DFT results

VMoSi2C4 in P3m1, under 4 GPa
functional: r²SCAN
cell volume per atom: 11.1 Å3/atom